Computed values

triclinic C₂₆H₂₄MnN₆O₂S₂ (P1̄), (001) facet, top layer a half layer of Mn, then H, CN, N, C, C₂H and HN, from the bulk band edges by DFT-HSE06 → CBM depth below vacuum 2.95 eV
benitoite-type KMgP₃O₉, Ba at the K position by DFT-HSE06 → transition level ε(+/−) measured from the VBM 5.52 eV, transition level ε(+/−) measured down from the CBM 1.50 eV
α-Al2O3 (R-3c), Sn on Al's site, in the growth that favours it most by r2SCAN with HSE06 band edges (remark: further charges may be stable) → formation energy (charge +1, Fermi level at VBM) -2.06 eV, formation energy (charge 0, Fermi level at VBM) 3.90 eV, formation energy (charge -1, Fermi level at VBM) 9.76 eV
rhombohedral Sc₄PdAgZn₂ (R3̄m), (0001) facet, top layer Ag, then Sc by DFT-r2SCAN → workfunction 3.61 eV